{"formula": "H4GeNCl3", "sg": "R3, #146", "xc": "HSE06 hybrid DFT", "computed Eg [eV]": 2.90}
{"formula": "Cd4SnS3Te2", "sg": "R3m", "xc": "rev-vdW-DF2", "computed Eg [eV]": 0.00}
{"formula": "Sc8AlInBi2N4", "sg": "Imm2", "case": "+3% biaxial strain in the (001) plane", "xc": "HSE06 hybrid DFT", "computed Eg [eV]": 0.00}
{"formula": "Al2NAs", "sg": "Pmma", "case": "on the lattice of Al2NP", "xc": "r²SCAN+D3(BJ)", "computed Eg [eV]": 0.45}
{"formula": "LuGe (lutetium germanide)", "sg": "Cmcm, #63", "xc": "HISS", "computed Eg [eV]": 0.00}
{"formula": "intermetallic AuPd3", "sg": "Cmmm, #65", "case": "at a pressure of 4.5 GPa", "xc": "HSE06 hybrid DFT", "computed Eg [eV]": 0.00}
{"formula": "ZrCuGe (zirconium copper germanide)", "sg": "P4/nmm, #129", "xc": "MS2", "computed Eg [eV]": 0.00}
{"formula": "AlGaPSb", "sg": "Pmc2_1, #26", "xc": "N12-SX", "computed Eg [eV]": 1.00}
{"formula": "RbBaRhF6 (rubidium barium rhodium fluoride)", "sg": "F-43m, #216", "xc": "RS-DDH", "computed Eg [eV]": 6.93}
{"formula": "intermetallic Hf4Fe3Pt", "sg": "P4/mmm, #123", "xc": "DFT-LDA", "computed Eg [eV]": 0.00}
{"formula": "Zr4N2O5", "sg": "I4cm, #108", "case": "(110)-plane biaxial strain: -2%", "xc": "r²SCAN+rVV10", "computed Eg [eV]": 2.69}
{"formula": "MnMoO4 (manganese molybdenum oxide)", "sg": "C2/c, #15", "xc": "SCAN+rVV10", "remark": "not the ground state", "computed Eg [eV]": 0.79}
{"formula": "Hf2ZrSiC4", "sg": "P3m1", "case": "P3m1 order with 20% unlike pairs", "xc": "evGW0@r²SCAN", "computed Eg [eV]": 1.56}
{"formula": "K2CdSnCl6", "sg": "R3", "xc": "DD-RSH-CAM", "computed Eg [eV]": 4.25}
{"formula": "MgVO3 (magnesium vanadium oxide)", "sg": "R-3, #148", "case": "ferromagnetic configuration", "xc": "DFT (PBEsol)", "computed Eg [eV]": 0.00}
{"formula": "RuAgF6 (ruthenium silver fluoride)", "sg": "R-3, #148", "case": "+2.4% uniaxial strain parallel to [0001]", "xc": "PBEsol0", "computed Eg [eV]": 3.04}